Simulation summary

elpasolite Cs2F6LaNa / r2SCAN meta-GGA / distance to the convex hull: 21 meV atom⁻¹ / energy of cohesion: 4.70 eV/atom / crystal density: 4.55 g/cc
Ag2Au5Al2 [C2/m] / r2SCAN meta-GGA / elastic constant C44: 27.5 GPa / elastic constant C55: 27.1 GPa / elastic constant C66: 36.0 GPa / elastic constant C15: -7.6 GPa / elastic constant C25: -14.6 GPa / elastic constant C35: -18.7 GPa
GaGeIr2La [P4/nmm, no. 129] / r2SCAN meta-GGA / absorption cross section per unit volume of a small sphere in water from 400 to 700 nm: 14 μm²/μm³ / absorption cross section per unit volume of a small sphere in water from 700 to 1350 nm: 6.1 μm²/μm³
C9H10BrNO4S [P-1, no. 2] / r²SCAN+rVV10 / number of electrons in occupied 2p states per C atom: 2.7 / VBM-referenced center of mass of the occupied C 2p partial DOS: -4.82 eV / number of electrons in occupied 1s states per H atom: 0.6 / VBM-referenced center of mass of the occupied H 1s partial DOS: -5.44 eV / number of electrons in occupied 2p states per O atom: 4.6 / VBM-referenced center of mass of the occupied O 2p partial DOS: -3.47 eV
Ir5GaAl4 [P4/mmm] / r2SCAN meta-GGA / number of electrons in occupied 3p states per Al atom: 2.1 / mean energy of the filled aluminum 3p states measured from the Fermi level: -5.83 eV
Ag4CuSc5 [P4/mmm, no. 123] / r2SCAN meta-GGA / CIELAB lightness L*: 66 / a* (CIELAB colour): 10 / b* (CIELAB color): -1 / C* value in CIELAB color space: 10
MgO6Pd2Pt [Cmmm, no. 65] / r2SCAN meta-GGA / D(EF) with spin-orbit interaction: 0.06 per eV per atom
MgN6Sc2Ta3 [C2/m, no. 12] / r2SCAN meta-GGA / imaginary part of the interband dielectric function at 0.5 eV: 12 / imaginary part of the interband dielectric function at 0.75 eV: 43 / imaginary part of the interband dielectric function at 1 eV: 31 / imaginary part of the interband dielectric function at 1.25 eV: 25 / imaginary part of the interband dielectric function at 1.5 eV: 28 / imaginary part of the interband dielectric function at 2 eV: 13
Mo6NbW [P4/mmm, no. 123] / r2SCAN meta-GGA / volume per atom: 15.9 Å³ per atom
AlHf2Ru3 [P4/mmm, no. 123] / r2SCAN meta-GGA / computed E_gap: 0.00 eV
BaN3W [P2, no. 3] / HSE06 hybrid DFT / computed minimum direct band gap: 2.10 eV / computed Eg (with SOC): 1.75 eV / computed spin-orbit-corrected direct band-gap energy: 2.11 eV
SrCrPu2N4 [Cmcm] / r2SCAN meta-GGA / net magnetic moment μ: 1.50 Bohr magnetons per atom
InSbSe2 [R-3m] / r²SCAN+rVV10 / −ε′/ε″ (633 nm): 0.45 / solar-weighted absorptance of an optically thick sample: 35 % / luminous transmittance of a 10 nm thick film: 16 % / hyperbolic bandwidth: 0.00 eV / mean imaginary part of the interband dielectric function from 800 to 2500 nm: 46
H5O6Rb2Sb [P-1, no. 2] / r2SCAN meta-GGA / formation energy from the elements: -1.43 eV/atom
NpCu5Al7 [Imm2] / r2SCAN meta-GGA / avg. Bader charge (Np): 1.04 e / avg. Bader charge (Cu): -1.16 e / avg. Bader charge (Al): 0.68 e
Al2Ba2CaP4 [C2/m, no. 12] / r²SCAN + spin-orbit coupling / energy separation of the spin-split valence bands: 0.00 meV / α (VB spin splitting): 0.00 eV Å / conduction-band spin splitting: 0.00 meV / conduction band spin splitting parameter αc: 0.00 eV Å
calcium tetraboride [P4/mbm, no. 127] / r2SCAN meta-GGA / bulk modulus B0: 149 GPa
Fr3O6RbTe2 [P-3m1, no. 164] / r²SCAN+rVV10 / avg. Bader charge (Fr): 0.86 e / avg. Bader charge (Rb): 0.88 e / avg. Bader charge (Te): 2.10 e / avg. Bader charge (O): -1.28 e
Ga2Ir2MgMnTi2 [P-4m2, no. 115] / r2SCAN meta-GGA / bulk modulus B0: 169 GPa
Ca6Sn2O [P-3m1] / r2SCAN meta-GGA / hydrostatic pressure coefficient of the energy gap: -14.3 meV/GPa / computed ∂Eg/∂(ln V): 0.59 eV / computed aV (lowest direct gap): 0.51 eV / B: 41.3 GPa
AgGa4Ir3Sr2 [P-4m2, no. 115] / r2SCAN meta-GGA / ωp: 3.86 eV / rms band velocity at the Fermi level: 5.05 ×10⁵ m/s / interconnect figure of merit ρλ: 17.2 ×10⁻¹⁶ Ω m² / ħω_p,min: 3.01 eV / ħω_p (max): 4.22 eV / ρλ along the most favorable axis: 14.2 ×10⁻¹⁶ Ω m²
SnS [I4/m] / r²SCAN+rVV10 shifted to the HSE06 gap / refractive index perpendicular to the c axis at 589 nm: 3.78 / index of refraction for c-polarized light (589 nm): 3.12 [measured: SnS (orthorhombic): refractive index = 3.6 (single crystal, infrared, extrapolated to zero wavelength, excluding lattice and free-carrier parts, infrared reflection)]
titanium(II) telluride [P4/nmm, no. 129] / r²SCAN+rVV10 / elastic constant C11: 158 GPa / elastic constant C12: 46.7 GPa / elastic constant C13: 19.5 GPa / elastic constant C33: 46.9 GPa / elastic constant C44: 20.8 GPa / elastic constant C66: 78.3 GPa
Sc3Rh4P4 [Immm] / r2SCAN meta-GGA (remark: metallic, and in good metals electrons carry most of the heat) / B/G: 2.05 / speed of longitudinal sound waves: 6.61 km s⁻¹ / transverse sound velocity: 3.59 km s⁻¹ / mean sound velocity vm: 4.01 km s⁻¹ / Debye characteristic temperature: 485 K / theoretical minimum κL: 1.3 W m⁻¹ K⁻¹